According to RPBE//rev-vdW-DF2, the reaction Ru(C6H6)(tmm)* → Ru(cyclo[CCHCHCHCHCH])(tmm)* + H* on Ru(0001) precovered with 7.5 NH per nm² (1.59 nm² cell, tmm: trimethylenemethane) (remark: the layer has a lower arrangement that the search missed; the barrier may be too high, as the path starts above the reactants' lowest state; any barrier to entering the layer is left out) has a TS energy vs. gas-phase reactant of 1.71 eV.
According to RPBE//rev-vdW-DF2, the elementary step CH3CH(CH3)OH* → CH3CH(CH3)O* + H* on CO-covered Ir(111) with 7.8 preadsorbed CO per nm² (1.03 nm² surface supercell) (remark: the layer rearranges into a higher form than its reference, and a lower one may exist; any barrier to entering the layer is left out) has a TS energy vs. gas-phase reactant of 1.98 eV.